Calculated properties

r²SCAN+rVV10 predicts that the band of the antisymmetric N-H stretch of hydrogen-bonded NH2 bonded to Si (one mode per cell) at the reacting site before the step N-MoF5* + N2H4 → N-MoF4(NHNH2)* + HF (earlier: MoF6 binds at N-H and loses F as HF; one surface proton had also moved) on (0001) surface of β-Si₃N₄ bearing 6.0 NH₂ and 6.0 NH per square nanometer (cell covering 1.5 square nanometres) (remark: such values missed their lab check in r2SCAN+rVV10; rough for a hydrogen-bonded group) has a Morse-estimated fundamental ν01 of 3416 cm⁻¹.

r²SCAN+rVV10 gives the band of the O-H stretch of weakly hydrogen-bonded OH bonded to Si (the lower in wavenumber of 2 such; one mode per cell) at the reacting site before the step O-HfCl3* + N2H4 → O-HfCl2(NHNH2)* + HCl (earlier: HfCl4 binds at O-H and loses Cl as HCl) on α-cristobalite SiO2(101) with 4.9 single silanols per nm² (1.6 nm² cell) (remark: such values missed their lab check in r2SCAN+rVV10; rough for a hydrogen-bonded group) a Morse-estimated fundamental ν01 of 3417 cm⁻¹.

r²SCAN+rVV10 predicts that the band of the antisymmetric N-H stretch of weakly hydrogen-bonded NH2 bonded to Al and Mo (one mode per cell) at the reacting site after the step N-H* + MoO2Cl2 → N-MoO2Cl* + HCl on (10-10) surface of AlN with one NH₂ group bonded to each outermost aluminum and one hydrogen atom to each outermost nitrogen (cell covering 0.9 square nanometres) (remark: the product may have lower forms; rough for a hydrogen-bonded group) has a Morse-estimated fundamental ν01 of 3302 cm⁻¹.

r²SCAN+rVV10 gives the band of the O-H stretch of hydrogen-bonded OH bonded to two Al (the higher in wavenumber of 2 such; 2 modes per cell) at the reacting site after the step O-H* + O-MoF5* → (O)2MoF4* + HF (earlier: MoF6 binds at O-H and loses F as HF) on hydroxyl-terminated α-Al₂O₃(0001) (15.3 μ-OH/nm²) (cell covering 1.4 square nanometres) (remark: such values missed their lab check in r2SCAN+rVV10; the product may have lower forms; rough for a hydrogen-bonded group) a Morse-estimated fundamental ν01 of 3450 cm⁻¹.